Simulation summary

## roquesite (copper indium sulfide)
r²SCAN+rVV10 results
density: 4.81 g/cm³
energy above competing phases: -33 meV/atom
cohesive energy: 3.87 eV/atom
measured: density = 4.8 g/cm³ (roquesite, given as specific gravity)

## Na2VTeO6 (P21/c)
r2SCAN results
formation energy: -1.86 eV per atom

## EuCuSeF (#129)
r2SCAN results
remark: the magnetic order is undecided
magnetic moment: 1.75 μB per atom

## Eu2HClF2 (P-3m1)
r²SCAN+U, with Eu²⁺ and U = 5 eV results
position of the lowest empty 4f level by r2SCAN+U: 11.6 eV
position of the highest filled 4f level by r2SCAN+U: 1.0 eV